Simulation summary

According to PBEsol, orthorhombic Sc<sub>2</sub>Se<sub>3</sub> in Immm, no. 71 (uniaxial strain ∥ [010]: +1%, transverse dimensions constant) has a lowest ω<sub>opt</sub>(Γ) (< 0 if imaginary) of 69.49 cm-1.
According to BEEF-vdW, cubic NiIr<sub>7</sub> in Fm-3m, no. 225 has a lowest ω<sub>opt</sub>(Γ) (< 0 if imaginary) of 91.75 cm-1.